DFT results

GGA-PBEsol gives Ag replacing Cd (AgCd) in CdSnP2 [R3m] (sublattice concentration 1/7) a unit-cell parameter a of 4.135 Å, a c-axis length of 20.27 Å, an average distance from the dopant site to its 4 nearest neighbors of 2.414 Å and a relative variation of the volume per atom of -1.190 %.

PBEsol+U predicts that a neutral Ti-on-Pb antisite (site 2 of 5) in Pb5HfTi4O15 [Cm] (25-atom cell) has a total spin moment m_s of the cell of 2 μ_B and a maximum spin magnetic moment on a single atom of 1.310 μ_B.

GGA-PBE gives the WGeSi (010) surface [Fmm2] (7.0-Å-thick slab) an average nearest-neighbor distance of 2.547 Å, a slab thickness d between the centres of the outermost atoms of 5.279 Å and a shortest interatomic contact of 2.500 Å.

GGA-PBE predicts that a neutral Ti vacancy in Zr3TiN4 [P4/mmm] (under +0.75% of biaxial strain in the (001) plane, 32-atom cell) has an average nearest-neighbor outward relaxation at the defect site of 0.126 Å and a maximum atomic displacement in the host lattice of 0.132 Å.

PET-OMAD-S (machine-learned potential) predicts that Bi replacing W (BiW) in NbWSe4 [P-6m2] (sublattice concentration 1/4) (remark: doubtful: it includes the strain energy of another functional's geometry) has a substitution energy E_sub of 4.03 eV.

GGA-PBEsol predicts that the Si2As2O (010) surface [Cmc21] (9.5-Å-thick slab) has a surface energy of 0.61 J/m^2.

GGA-PBEsol gives the IrCu (11-20) surface [R-3m] (4.0-Å-thick slab) a workfunction of 4.53 eV.

GGA-PBEsol gives the AuIn4 (001) surface [Ccce] (6.4-Å-thick slab) an average nearest-neighbor distance of 2.719 Å, a slab thickness d between the centres of the outermost atoms of 4.918 Å and a shortest interatomic contact of 2.709 Å.

PW91 predicts that zinc-blende AlAs [F-43m] (remark: doubtful: it includes the strain energy of another functional's geometry) has an E_form of -0.53 eV per atom. Experiment gives AlAs (F-43m) a formation enthalpy of -116.3 kJ/mol (298.15 K).

rev-vdW-DF2 gives the rock-salt ZrN (110) surface (8.1-Å-thick slab) a workfunction of 3.24 eV. When ZrN (Fm-3m) is measured, the work function is 3.9 eV.

GGA-PBE predicts that Li8Ge2SO7 [Pm] has a crystallographic density D_x of 2.914 g cm⁻³, an average nearest-neighbor distance of 1.886 Å, a unit-cell parameter a of 5.457 Å, a unit-cell parameter b of 6.228 Å, a c-axis length of 5.796 Å and an angle between the a and c axes of the conventional cell of 94.10 deg.

GGA-PBE predicts that Zn replacing Al (ZnAl) (site 1 of 2) in B3Al2P5 [Cm] (sublattice concentration 1/6) has a unit-cell parameter a of 5.942 Å, a unit-cell parameter b of 3.429 Å, a c-axis length of 14.86 Å, an average distance from the dopant site to its 4 nearest neighbors of 2.284 Å and a relative variation of the volume per atom of -1.135 %.